Computed values

Task: estimate the HISS result for Si dangling bond back-bonded to two Si and one O near the SiO2/Si(001) interface (1.2 Å into the Si from interface 1, total charge 0, reaction: Si• + H2 → Si-H + H) (remark: one path at one site in one model; the released atom ends up bonded, not free; the same calculation in HSE06 missed its lab check).
Answer: barrier for the forward reaction 0.91 eV, back-reaction barrier, Eb,rev 1.42 eV and energy of the final state relative to the initial state -0.51 eV